SCBO in I4̄2m, no. 121; r2SCAN meta-GGA; vibrational free energy (50 K): 89 meV/atom; vibrational free energy (100 K): 87 meV/atom; vibrational free energy (200 K): 77 meV/atom; vibrational free energy (298 K): 60 meV/atom; vibrational free energy (600 K): -23 meV/atom; vibrational free energy (1000 K): -184 meV/atom
Cu₂BeGeTe₄ in I4̄, no. 82, p-type conduction; HSE06 with spin–orbit coupling; highest power factor over relaxation time (300 K): 5.0 ×10¹⁰ W/(m K² s); highest power factor over relaxation time (600 K): 17 ×10¹⁰ W/(m K² s); highest power factor over relaxation time (900 K): 34 ×10¹⁰ W/(m K² s)